Computed values

With SevenNet-l3i5 (machine-learned potential), we obtain for a (11-20) slab of CaPtP [P-6m2] (16.1 Å thin film) a surface energy γ of 0.88 J m-2.
Calculations on the (110) surface of TiNb2Sn [F-43m] (4.6 Å film) with GGA-PBEsol yield a surface energy γ of 1.79 J m-2.
With HISS, we obtain for a (100) slab of In2Ga3As2Sb3 [Imm2] (8.6 Å thin film) (remark: doubtful: it includes the strain energy of another functional's geometry) a surface energy γ of 0.56 J m-2.
Calculations on the (010) surface of MnCO3 [P2/c] (14.3 Å film) with GGA-PBEsol (remark: not the ground state) yield a surface energy γ of 0.72 J m-2.
Calculations on a (10-10) slab of Ti3Mo3Al2 [R32] (4.1 Å thin film) with HSE06 (remark: doubtful: it includes the strain energy of another functional's geometry) yield a surface energy γ of 2.19 J m-2.
Calculations on a (11-20) slab of Cr2NbMoN4 [P3m1] (5.6 Å thin film) with GGA-PBEsol (remark: doubtful) yield a surface energy γ of 2.60 J m-2.
With r²SCAN, we obtain for a (0001) slab of Au8AgZn6 [R-3] (10.6 Å thin film) a surface energy γ of 0.78 J m-2.
Calculations on a (11-20) slab of RbHS (rubidium bisulfide) [R3m] (15.5 Å thin film) with PET-OMat-S (machine-learned potential) yield a surface energy γ of 0.16 J m-2.
Calculations on the (110) surface of Ca5Ag [P4/mmm] (10.7 Å film) with GGA-PBEsol yield a surface energy γ of 0.55 J m-2.
With optPBE-vdW, we obtain for the (11-20) surface of KZnSb [P-6m2] (4.5 Å film) (remark: doubtful: it includes the strain energy of another functional's geometry) a surface energy γ of 0.46 J m-2.
Calculations on a (100) slab of Rb2CrCl4 (dirubidium chromium tetrachloride) [I4/mmm] (7.4 Å thin film) with HSE12s (remark: doubtful: it includes the strain energy of another functional's geometry) yield a surface energy γ of 0.15 J m-2.
With SevenNet-0 (machine-learned potential), we obtain for a (010) slab of Pt2NiCuAl6 [Cm] (6.2 Å thin film) a surface energy γ of 1.06 J m-2.
With PET-MAD-S 1.6 (machine-learned potential), we obtain for a (001) slab of Pt8In [I4/mmm] (5.9 Å thin film) a surface energy γ of 1.87 J m-2.
Calculations on a (110) slab of HfTi2V2N5 [I4/mmm] (8.5 Å thin film) with WC (remark: doubtful: it includes the strain energy of another functional's geometry) yield a surface energy γ of 1.46 J m-2.
Calculations on a (11-20) slab of TaTi2O6 [P-31m] (5.0 Å thin film) with PBEsol+SOC (remark: doubtful: it includes the strain energy of another functional's geometry) yield a surface energy γ of 1.02 J m-2.
With PET-OMat-S (machine-learned potential), we obtain for a (101) slab of Ca4AlSn3 [I4/mcm] (13.3 Å thin film) a surface energy γ of 0.69 J m-2.
With PET-OMAD-S (machine-learned potential), we obtain for a (010) slab of Sn3Ge5C2 [Imm2] (7.7 Å thin film) a surface energy γ of 0.73 J m-2.
With LDA, we obtain for a (100) slab of Zr4NS [I4_1md] (7.9 Å thin film) (remark: doubtful: it includes the strain energy of another functional's geometry) a surface energy γ of 1.82 J m-2.
With HISS, we obtain for a (100) slab of Tl2ZnF4 [I4/mmm] (4.1 Å thin film) (remark: doubtful: it includes the strain energy of another functional's geometry) a surface energy γ of 0.20 J m-2.
Calculations on a (100) slab of TiRu4Ge3 [I4/mmm] (6.4 Å thin film) with MACE-MPA-0 (machine-learned potential) yield a surface energy γ of 1.59 J m-2.
With MACE-MPA-0 (machine-learned potential), we obtain for a (010) slab of CoPSe (cobalt phosphoselenide) [Pca2_1] (11.1 Å thin film) a surface energy γ of 0.74 J m-2.
Calculations on a (110) slab of MgLa2Zn [Fm-3m] (10.7 Å thin film) with r2SCAN+D3(BJ)-ATM yield a surface energy γ of 0.92 J m-2.
With r2SCAN+SOC, we obtain for a (010) slab of Pd7In3 [C2/m] (8.2 Å thin film) (remark: doubtful: it includes the strain energy of another functional's geometry) a surface energy γ of 1.43 J m-2.
Calculations on a (11-20) slab of W2MoCrN4 [P-6m2] (5.6 Å thin film) with WC (remark: doubtful: it includes the strain energy of another functional's geometry) yield a surface energy γ of 2.61 J m-2.